DFT results

| formula | space group | case | method | remark | result |
|---|---|---|---|---|---|
| Al₂AsSb | Pmn2₁ | at the lattice parameters of Ga₂AsSb | PET-OMat-S (machine-learned potential) | - | modulus of rigidity (Hill average) 33.64 GPa; E_Hill 84.07 GPa; Poisson's ratio (Voigt–Reuss–Hill average) 0.250; longitudinal wave velocity of the polycrystalline aggregate 5.094 km s⁻¹; aggregate shear-wave velocity VS 2.942 km s⁻¹; Debye temperature (elastic) 325.0 K |
| MgSnO₂ | P4/nmm | - | LDA | - | calculated band-gap energy 1.50 eV |
| NaKCl₂ | P4/mmm | - | HSE06@PBE | - | calculated band-gap energy 6.07 eV |
| Na₂HCl | P4/mbm | - | HSE06@PBE | - | calculated band-gap energy 3.74 eV |
| iron selenide | P6₃/mmc | uniaxial strain ∥ [11̄00]: +1.5%, transverse dimensions constant | PBEsol | - | DOS near EF (about ±0.2 eV) 1.068 states/eV per atom; Fermi velocity averaged over the Fermi surface 2.716 10⁵ m/s; spin polarisation in the vicinity of the Fermi level -37.21 %; maximum site-projected spin moment 1.833 μB; energy relative to the unstrained structure 1.685 meV per atom; uniaxial normal stress (compression negative) 2.157 GPa |
| titanium tribromide | - | isolated sheet, uniaxial strain of -1.5% parallel to the shortest primitive vector | PBEsol | - | unit-cell edge length a 6.128 Å; unit cell dimension b 10.96 Å; mean NN distance 2.524 Å; out-of-plane distance between the outermost atoms 3.106 Å; shortest Br nearest-neighbour distance 2.504 Å; maximum distance from Br to its first-shell neighbors 2.585 Å |
| ScSbSe3 | Immm | - | MACE-MPA-0 (machine-learned potential) | doubtful: it relaxed to a cell whose proportions differ from the given one's by over 8% | volume per atom 26.8 A^3/atom |
| B₆N₅Sb | Cm | - | PBE | doubtful | DOS near EF (about ±0.4 eV) 0.142 states/eV per atom |
| Ba₂CdB₆O₁₂ | R3̄ | [11̄00]–[0001] shear strain: +1.5% | SevenNet-l3i5 (machine-learned potential) | - | energy relative to the unstrained structure 0.089 meV per atom; σ_shear 0.149 GPa |
| Li₂TlIn | F4̄3m | - | PBE | - | density 6.400 g/cm^3; mean NN distance 3.039 Å; unit-cell edge length a 7.018 Å; average Li-site bond length (8 nearest neighbors) 3.039 Å |
| geikielite (magnesium titanate) | - | under 5 GPa | PBEsol | - | lowest ω_opt(Γ) (< 0 if imaginary) 230.7 cm^-1 |
| Cs₂VPbCl₆ | Fm3̄m | at the lattice parameters of Cs₂VPbBr₆ | PBEsol | - | compression modulus 14 GPa |